First-principles data

intermetallic Ag2Au3Zn3 (P4mm, no. 99) was studied in DFT (PBEsol), where its crystal density equals 13.30 g/cc, its decomposition energy (negative if stable) equals 24 meV per atom and its total density of states (TDOS) at E_F equals 0.26 per eV per atom. Bi2Sb2S3 (R-3m) was studied in HSE06+D3, where its crystal density equals 6.95 g/cc and its decomposition energy (negative if stable) equals 55 meV per atom.